DFT results

According to r2SCAN, H solute at the Σ9 (114)[1-10] STGB in fcc Rh (0.82 at/nm² of solute) (remark: this method missed its lab check) has a min. E_seg, E(most stable segregation site) − E(most stable site in bulk Rh) of -0.21 eV.